{"compound": "Co4Ni3Cu", "space_group": "Pmmm", "system": "+3% strain applied along the [010] axis", "method": "DFT-LDA", "N(E) within ~0.2 eV of EF [states/eV per atom]": 1.181, "spin polarisation of the electronic states near the Fermi level [%]": -70.42, "largest single-site spin moment (m_max) [μB]": 1.647, "E_strain [meV per atom]": 5.971, "longitudinal stress in uniaxial tension (+) or compression (−) [GPa]": 6.615}
{"compound": "ordered W0.5Mo0.5Ge0.5Si1.5", "space_group": "Amm2", "method": "vdW-DF", "remark": "doubtful", "N(E) within ~0.2 eV of EF [states/eV per atom]": 0.128}